First-principles data

AlAs3In2 (space group P63mc), (10-10)-oriented surface, film thickness 7.3 Å / HLE17 / electron affinity 4.8 eV
Ag3KTe2 (space group C2/m), (110)-oriented surface, film thickness 13.0 Å / MS-B86bl / electron affinity 3.1 eV
CdHg3S2Te2 (space group R3m), (11-20)-oriented surface, film thickness 6.6 Å / DFT-PBEsol / electron affinity 4.4 eV
Cd2O6WZn (space group P21/c), (010)-oriented surface, film thickness 5.5 Å / DFT-r2SCAN / electron affinity 4.0 eV
InSSbSe2 (space group P3m1), two-dimensional structure, 2L / DFT (LDA) (remark: doubtful) / electron affinity 4.5 eV
PbSnSSe (space group R3m), (11-20) surface, 4.2 Å film / DFT-PBEsol (remark: doubtful: the cells may differ in a second way, such as a distortion that only some of them made, so their differences needn't come from the stated change) / electron affinity 3.4 eV
Cd5S4Se (space group I-4), (100) surface, 4.6 Å film / DFT-PBEsol / electron affinity 4.6 eV
Sr2ScO3F (space group P4/nmm), (100) surface, 10.1 Å film / SOGGA / electron affinity 1.3 eV
BiSb3Se4Te2 (space group Cm), two-dimensional structure, 3L / HLE17 (remark: doubtful) / electron affinity 5.8 eV
Cl2INa (space group P63/mmc), (10-10)-oriented surface, film thickness 11.4 Å / vdW-DF3-opt2 / electron affinity 4.8 eV
BiCdClS2 (space group C2/m), (110)-oriented surface, film thickness 11.3 Å / r2SCAN+D3(BJ) / electron affinity 3.8 eV
ClLuMoO4 (space group P-1), (001)-oriented surface, film thickness 13.0 Å / DFT-PBEsol / electron affinity 5.6 eV
AcOPZn (space group P4/nmm), (100)-oriented surface, film thickness 6.1 Å / DFT-HSE06 / electron affinity 2.7 eV
GaSF (space group P3m1), sheet, 2 layers / r2SCAN+D3(BJ) (remark: doubtful) / electron affinity 3.3 eV
CsRbLa2O4 (space group P-6m2), (11-20) surface, 9.3 Å film / HSEsol / electron affinity 0.6 eV
Ga4S2SeTe (space group Pm), two-dimensional structure, 1-layer slab / HSE06+D3 (remark: doubtful) / electron affinity 3.5 eV
Cu2MgS4Si (space group I-42m), (100)-oriented surface, film thickness 10.8 Å / DFT-PBEsol / electron affinity 4.5 eV
ordered Sn0.25Ge0.75 (space group Imm2), (010)-oriented surface, slab thickness 6.8 Å, H-passivated / r2SCAN+D3(BJ) / electron affinity 4.2 eV
BaBePH (space group P3m1), (11-20) surface, 9.9 Å film / rVV10+SOC / electron affinity 2.5 eV
β-As2Te3 (space group R-3m), sheet, 2 layers / PBEsol+D3 / electron affinity 4.3 eV
PtTe, thin (101)-oriented layer, ca. 14 Å thick, outermost tellurium exchanged for selenium / DFT-r2SCAN / electron affinity 5.1 eV
TlSbF6 (space group C2/m), (100) surface, 7.6 Å film / DFT-PBEsol / electron affinity 4.3 eV
Pb4S5Sn (space group I4/m), (100)-oriented surface, film thickness 9.3 Å / r2SCAN+rVV10 (remark: doubtful: the cells may differ in a second way, such as a distortion that only some of them made, so their differences needn't come from the stated change) / electron affinity 3.4 eV
SSeSn (space group P63mc), two-dimensional structure, 2L / r2SCAN+D3(BJ) (remark: doubtful) / electron affinity 5.6 eV